{"compound": "the reaction cyclo[C(CH3)(NCH3)N(CH3)SiH]* → SiHC(CH3)(NCH3)2* on Ni/Si-terminated NiSi(010) (axes b < a < c)", "method": "rev-vdW-DF2", "remark": "not checked against measurements", "energy change of the surface reaction, each species adsorbed on its own [eV]": -0.20}
{"compound": "monoclinic hafnium oxide", "system": "strontium–tungsten defect pair (SrHf–WHf), charge -1, spin 1/2, about C1 symmetry, nucleus: Hf with 7 O at 2.04 to 2.22 Å, 3.39 Å from the atom with the most spin", "method": "PBEsol on HSE06 geometries", "remark": "hardly checked against measurements for such a metal; the isotropic part lacks core polarization", "A_iso(¹⁷⁷Hf) [MHz]": 25.9, "¹⁷⁷Hf dipolar HFC A_dip (A∥ = A_iso + 2A_dip) [MHz]": 0.77}
{"compound": "surface reaction SiH2I2* → SiH2I* + I* over CoSi(100) (Co/Si termination) at an acac coverage of 2.6 per nm²", "system": "1.56 nm² cell, acac: acetylacetonate", "method": "harmonic transition-state theory on rev-vdW-DF2", "remark": "this method missed its lab check on clean surfaces' barriers", "log10 γ (reaction probability per gas-phase collision with the surface, no blocking by the layer, 300 °C)": 0.0}
{"compound": "formation of Mo(NH3)P(PF3)3* and PF3* from Mo(NH3)P(PF3)4* on the Mo/N-terminated (001) facet of β-phase Mo2N", "method": "harmonic transition-state theory on r2SCAN+rVV10//rev-vdW-DF2", "remark": "the same calculation in rev-vdW-DF2 missed its lab check on barriers", "log10 of the forward rate coefficient in s⁻¹ at 200 °C": 3.8, "log10 of the forward rate coefficient in s⁻¹ at 300 °C": 5.6, "log10 of the forward rate coefficient in s⁻¹ at 400 °C": 6.8, "log10 of the reverse rate constant in s⁻¹ at 300 °C, per site at unit coverages": -3.5}
{"compound": "non-crystalline In-Ga oxide of metal composition In:Ga = 1:2", "system": "metal atom (of those within 4 Å) whose 1s level changes most at interstitial H (charge +1)", "method": "HSE06 ΔSCF on r2SCAN geometries", "remark": "not checked against measurements; a learned potential made the glass; some sites aren't minima in HSE06; some sites include a lasting rearrangement of the glass", "site-to-site variation (1σ) in the In 3d core-level shift across the 11 sites where the atom in question is In [eV]": 0.28}
{"compound": "Ge(OH)2F-SiH3 + HO2⁻ reaction in aqueous solution (Ge–Si bond oxidation, SiGe cluster model)", "system": "3 additional explicit water molecules, 1 M etchant, stepwise oxidation", "method": "ωB97M-V/SMD//B3LYP-D4", "remark": "this method missed its lab check; another path, with a much lower barrier, may be taken instead; ωB97M-V's barriers for Ge and SiGe are far above those from measured etch rates", "gas-phase electronic contribution to the activation free energy at 25 °C [kJ/mol]": 29.3, "continuum solvation contribution to the Gibbs energy of activation at 25 °C [kJ/mol]": 9.2, "zero-point energy contribution to the Gibbs free energy of activation at 25 °C [kJ/mol]": -1.8, "thermal enthalpy contribution to the Gibbs free energy of activation at 25 °C [kJ/mol]": -3.5, "entropic contribution (−TΔS‡) to the Gibbs free energy of activation at 25 °C [kJ/mol]": 6.3}
{"compound": "ruthenium (Ru)", "space_group": "Fm-3m, no. 225", "system": "shear plane (001), shear direction [100], remaining stresses zero", "method": "r²SCAN", "remark": "not checked against measurements; approximate; only a few wavevectors were tested", "ideal strength (true stress, limited by phonon instability) [GPa]": 14.5, "critical engineering shear strain γc for the first lattice instability [%]": 5.7}
{"compound": "AlCu", "space_group": "C2/m, no. 12", "system": "chlorine at an interstitial site (Cl_i), with off-site displacement of a single Cu atom, 125° between the a and c axes", "method": "RPBE + defect scattering theory", "remark": "not checked against measurements; less reliable, as a host atom has left its site", "Tr(Δρ0)/(3c) (c → 0) [μΩ cm per at.%]": 24.8}
{"compound": "NH2/NH-terminated a-Si3N4 (4.3 NH2 nm⁻², 4.3 NH nm⁻²)", "system": "Si atom (in a molecule with no bond to the surface; bonded to 2 N and 2 C) of intact adsorbed SiMe2(NMe2)2, surface concentration Γ = 0.86 nm⁻²", "method": "PBEsol ΔSCF on r2SCAN+rVV10 geometries", "remark": "not checked against measurements; one small patch, and a learned potential made the glass; the surface is metastable, as it has a lower form", "Si 2p3/2 core-level shift relative to Si bonded to 2 N and 2 C in gas-phase SiMe2(NMe2)2 [eV]": -0.62}
{"compound": "amorphous Zn2SiO4", "system": "reaction Zn-O + H2 → Zn-H + H-O of one molecule with one Zn-O bond, at one 2.01 Å bond picked for a low product, with the attacked Zn bonded to 5 O, and the leaving O to 1 Si and 2 Zn at angles of 95° and 140° to the bond", "method": "rev-vdW-DF2 on r2SCAN+rVV10 geometries", "remark": "not checked against measurements; a learned potential made the glass; the search is unsure in glasses with a metal", "energy of the pre-reaction complex relative to the gas-phase molecule and the bare glass [eV]": -0.04}
{"compound": "thermal ALD of PtSi on Si-terminated PtSi(011) (axes b < a < c) from Pt(CH3)3Cp, then Si3H8", "system": "doses: 10 Pa for 2 s then 100 Pa for 10 s, with 5 s purges", "method": "a mean-field microkinetic model on r2SCAN+rVV10//rev-vdW-DF2 (worse than guessing on published processes)", "remark": "this model missed its lab check; the model has no sink for the precursor's carbon, so any that stays limits growth; saturation is unsure, as dense layers rebuild the surface; no growth of PtSi, with solid C favoured; that may be false, as this functional puts deposition too far uphill", "net GPC (Pt, 300 °C) [atoms/nm²]": 0.00, "net GPC (Si, 300 °C) [atoms/nm²]": 0.00}
{"compound": "freestanding (101)-oriented tetragonal ZrO2 (P42/nmc) thin film with a thickness of 6 cation layers", "system": "bare (1×2) cell, 1 Si_Zr per 91 Å², dopants in the outermost cation layer, indexed on a 3.6 × 3.6 × 5.2 Å cell", "method": "r2SCAN+rVV10", "remark": "not checked against measurements; the k-mesh can miss a band edge", "ionization energy (IE) on the side nearer the dopant atoms [eV]": 7.20, "energy from the valence band maximum to the vacuum level at the far face [eV]": 6.76, "depth of the conduction band minimum below the vacuum level of the face near the dopants [eV]": 3.29, "EA (far face) [eV]": 2.85, "theoretical bandgap (counting any surface states) [eV]": 3.91}
{"compound": "reaction Rh(Me-amd)(CO)2* → Rh(CO)2* + Me-amd* on Rh(111) precovered with 10.2 Si per nm²", "system": "1.57 nm² cell, Me-amd: N,N'-dimethylacetamidinate", "method": "harmonic transition-state theory on optB88-vdW//rev-vdW-DF2", "remark": "the same calculation in rev-vdW-DF2 missed its lab check on clean surfaces' barriers; the surface itself rearranges; may be too fast, as any rise to the separated fragments isn't counted", "log10 of the forward rate coefficient in s⁻¹ at 200 °C": 12.0, "log10 of the forward rate coefficient in s⁻¹ at 300 °C": 12.1, "log10 of the forward rate coefficient in s⁻¹ at 400 °C": 12.2, "log10 of the reactive uptake coefficient per gas-surface collision at T = 300 °C": 0.0}
{"compound": "amorphous In-Ga-Zn oxide (In:Ga:Zn = 2:1:3)", "system": "O atom (bonded to 2 In and 1 Zn; 2.86 Å from the defect) at interstitial H (charge -1; as H on metal; nearest metals In at 1.9 Å, In at 2.0 Å, In at 3.0 Å, Zn at 3.5 Å and Zn at 3.6 Å)", "method": "HSE06 on r2SCAN geometries", "remark": "such values missed their lab check; a learned potential made the glass; usually not the lowest form at this charge; includes a lasting rearrangement of the glass", "¹⁷O C_Q [MHz]": 4.60}
{"compound": "Ga at a Σ = 5 (001) twist boundary in bcc Mo", "system": "1 solute atom per 0.99 nm²", "method": "r²SCAN", "remark": "this method missed its lab check", "energy change on moving the solute from a substitutional site in bulk Mo to the most stable segregation site [eV]": -0.61}
{"compound": "O3(ads) on PF3-precovered Ir(111) with a PF3 areal density of 2.9 × 10^14 cm⁻²", "system": "slab area 1.03 × 10⁻¹⁴ cm² per cell", "method": "rev-vdW-DF2", "remark": "a stray imaginary mode, so a lower structure may lie near; an adsorbed state may be short-lived; it may split as it lands", "shortest interfacial O–Ir bond, adsorbate O to surface Ir [Å]": 2.00, "d_max(O-O) within the adsorbate [Å]": 1.47}
{"compound": "4H-silicon carbide", "space_group": "P63mc, no. 186", "system": "sulfur–vacancy defect pair (SC–VSi), polytype 4H, total charge Q = -2, local symmetry Cs", "method": "r²SCAN", "average S–Si bond length over 3 bonds to the defect S [Å]": 2.175, "net integrated spin magnetization [Bohr magnetons]": 0}
{"compound": "Si(100)-(2×1):F with one F per dimer Si atom", "system": "one impact of a neutral 50 eV Ar atom, perpendicular incidence, impact site 0.1 Å from the centre of the largest hollow among the top atoms, path missing Si (1.2 Å below the top) by 1.89 Å and Si (2.5 Å below the top) by 0.15 Å, slab temperature 0 K, depth origin at the host's highest atom, increasing downward", "method": "r2SCAN molecular dynamics", "remark": "the slab is thin for this impact; one trajectory, not a mean", "projectile depth in the 26.2 fs snapshot [Å]": 0.51, "projectile depth in the 31.1 fs snapshot [Å]": 1.14, "projectile depth in the 32.3 fs snapshot [Å]": 1.26, "projectile depth in the 84.7 fs snapshot [Å]": 2.38, "projectile depth in the 209.9 fs snapshot [Å]": 3.41, "projectile depth in the 377.9 fs snapshot [Å]": 3.17}
{"compound": "amorphous In-Ga-Zn oxide (In:Ga:Zn = 1:2:1)", "system": "O atom (bonded to 2 Ga and 1 Zn; 2.65 Å from the defect) at an O vacancy (charge 0; the missing O was bonded to 2 Ga and 2 Zn; nearest metals Ga at 1.3 Å, Zn at 1.8 Å, Zn at 2.0 Å, Ga at 2.4 Å and Ga at 3.2 Å)", "method": "HSE06 on r2SCAN geometries", "remark": "such values missed their lab check; a learned potential made the glass; includes a lasting rearrangement of the glass", "¹⁷O C_Q [MHz]": 5.89}
{"compound": "bare cubic TaN(100), distorted", "system": "reaction H2 → H* + H* (dissociative adsorption), slab model with a 1.54 nm² lateral cell", "method": "RPBE//r2SCAN+rVV10", "remark": "r2SCAN+rVV10 missed its lab check on barriers; its electronic state is in doubt; other bonds change too; the ideal slab's distortion is peculiar to this cell", "activation energy from the adsorbed state [eV]": 0.38, "ETS − E(separated reactants) [eV]": 0.55, "activation energy of the reverse reaction [eV]": 1.29, "overall activation energy, largest rise from any state to a later one [eV]": 0.55}
{"compound": "amorphous multicomponent oxide with In, Ga and Zn cations in a mole ratio of 5:1:3", "system": "O atom (bonded to 2 In and 1 Ga; 3.08 Å from the defect) at an O vacancy holding one H (charge +1; as H on metal; the missing O was bonded to 2 In and 2 Zn; nearest metals Zn at 1.9 Å, Zn at 2.0 Å, In at 2.2 Å, In at 2.4 Å and Ga at 3.3 Å)", "method": "LAK on r2SCAN geometries", "remark": "such values missed their lab check; a learned potential made the glass", "¹⁷O C_Q [MHz]": 2.93}
{"compound": "protonolysis reaction SiCl(CH3)3(g) + HBr(g) → SiBr(CH3)3(g) + HCl(g)", "method": "ωB97X-D3(BJ)", "entropy of reaction at 298 K and 1 bar [J/(mol K)]": -0.9, "zero-point vibrational energy contribution to the heat of reaction [kJ/mol]": 0.9}
{"compound": "Al3Ru2", "space_group": "I4/mmm, no. 139", "system": "bound Br–vacancy pair, with the vacancy on the Al site,, lowest-energy Al site, Br coordinated by 5 Ru and 5 Al", "method": "r²SCAN", "Br vibrational energy ħω (lowest of three modes, frozen host lattice) [meV]": 25, "Br vibrational energy ħω (middle of three modes, frozen host lattice) [meV]": 27, "ħω_max of the three Br modes (fixed host) [meV]": 27}
{"compound": "Mn-substituted InGaZnO4 (R3m, 11.1% of the In sublattice, 1.4×10²¹ cm⁻³)", "system": "crystal with separate Ga and Zn layers, neutral dopants in a periodic supercell, undoped r2SCAN lattice parameters, without SOC", "method": "HSE06 on r2SCAN geometries", "remark": "not checked against measurements", "VBM shift upon doping, with host-core alignment [eV]": 0.007, "fraction of spectral weight preserved at the valence band edge [%]": 96, "VBM weight on Mn [%]": 0.2, "VBM spin splitting (minority − majority) [eV]": 0.000, "host-core-aligned shift of the conduction band minimum (CBM) with doping [eV]": 0.086, "unfolded weight at the conduction band edge Ec [%]": 99}
{"compound": "hydroxylated α-Al2O3(0001) slab carrying 15.3 bridging OH groups per square nanometre", "system": "reaction O-H* + (O)2SiCl2* → (O)3SiCl* + HCl (later ligand exchange; following O-H* + SiCl4 → O-SiCl3* + HCl and then O-H* + O-SiCl3* → (O)2SiCl2* + HCl; the grafted Si is bonded to two O of the surface), simulation box cross-sectional area: 1.37 nm2", "method": "rev-vdW-DF2//r2SCAN+rVV10", "remark": "r2SCAN+rVV10 missed its lab check on barriers", "Ea [eV]": 0.38, "activation barrier for the reverse reaction, starting from the adsorbed products [eV]": 0.23, "overall Ea (max. rise from any state to a later state, incl. desorption) [eV]": 0.58}
{"compound": "erbium-doped Hf0.5Zr0.5O2 in the polar Pca2_1 phase, Er on 6.25% of cation sites with compensating V_O on 1.56% of O sites", "system": "in-plane lattice fixed to the polar phase's (111) plane at -2% biaxial strain, most stable orientation of this phase, one Hf15Zr15Er2O63 special quasirandom structure", "method": "HSE06 on r2SCAN+rVV10 geometries", "remark": "not checked against measurements; 4f levels left out", "theoretical bandgap (counting any defect levels) [eV]": 4.87}
{"compound": "h-boron nitride", "space_group": "P63/mmc, no. 194", "system": "oxygen–oxygen defect pair (ON–ON), at the measured lattice, charge -1, spin 1/2, about C1 symmetry, nucleus: B with 2 N at 1.45 to 1.48 Å and 1 B at 1.63 Å, 1.63 Å from the atom with the most spin", "method": "DD-PBE0 on HSE06 geometries", "a_iso(¹¹B) [MHz]": 9.14, "¹¹B anisotropic hyperfine constant b (A∥ = a + 2b) [MHz]": 16.9, "e²qQ/h for ¹¹B [MHz]": 3.32, "Voronoi atomic spin population ρ [electrons]": 0.221}
{"compound": "homogeneous gas reaction IrCl(CO)3 + CH3 → Ir(CO)3 + CH3Cl (abstraction route)", "method": "ωB97M-V//ωB97X-D3(BJ)", "remark": "this method missed its lab check on transition metals' reaction enthalpies; strong spin-orbit coupling is left out", "H(products) − H(reactants) at 298 K [kJ/mol]": 36.2, "molar Gibbs energy change on reaction at 100 °C and a pressure of 1 bar [kJ/mol]": 31.0, "molar Gibbs energy change on reaction at 200 °C and a pressure of 1 bar [kJ/mol]": 29.8, "molar Gibbs energy change on reaction at 300 °C and a pressure of 1 bar [kJ/mol]": 28.8, "molar Gibbs energy change on reaction at 400 °C and a pressure of 1 bar [kJ/mol]": 27.9}
{"compound": "α-quartz silica", "system": "sulfur–zirconium defect pair (SO–ZrSi), charge +3, C1 symmetry, local vibrational mode: the only one, mainly a stretch of O-S, in a phonon gap", "method": "HSE06 at r2SCAN's lattice", "remark": "its lab check passed, but had no case like this; may lie within the host's longitudinal optical band", "ν_harm [cm⁻¹]": 943}
{"compound": "Zn substituting for Al near the a-Al2O3/a-InGa3Zn2O8 interface", "system": "1.3 Å from interface 2 in a-Al2O3, coordinated by 4 O", "method": "HSE06", "remark": "one site in one model; shallow levels aren't counted; a charge may be bound only by the small cell", "lowest-formation-energy charge state with the Fermi level at the valence band edge of amorphous InGa3Zn2O8 [e]": 1, "stable charge q with the Fermi energy at the amorphous InGa3Zn2O8 conduction-band edge [e]": -1}
{"compound": "gas-phase dissociative electron attachment e⁻ + Ti(C5Me5)H3 → Ti(C5Me5)H2⁻ + H", "method": "B2GP-PLYP-D3(BJ)//ωB97X-D3(BJ)", "remark": "not checked against measurements", "thermochemical threshold at 0 K [eV]": 1.90}
{"compound": "reaction of [Sb(H2PO4)(OH)2(H2O)2] with H3PO4 in water to give [Sb(H2PO4)2(OH)(H2O)] and 2 H2O", "system": "ligand, in any protonation state: phosphate", "method": "DLPNO-CCSD(T)/CBS//B3LYP-D4 plus ωB97M-V/SMD solvation with no outer waters", "remark": "not checked against measurements, and ωB97M-V/SMD's mean absolute error on binding constants is 9.3 log units", "log K at 25 °C": 5.1}